Computed values

When Li4WO5 (P-1) is calculated with DFT (r2SCAN), the fraction of the positive contribution to thermal expansion canceled by modes with negative Grüneisen parameters at 300 K (r2SCAN) is 0.00 %. When CsCuTeS7 (P21) is calculated with r2SCAN+rVV10, the fraction of the positive contribution to thermal expansion canceled by modes with negative Grüneisen parameters at 300 K (r2SCAN) is 1 %. When CsAsS3 (C2/m) is calculated with r2SCAN+rVV10, the fraction of the positive contribution to thermal expansion canceled by modes with negative Grüneisen parameters at 300 K (r2SCAN) is 1 %.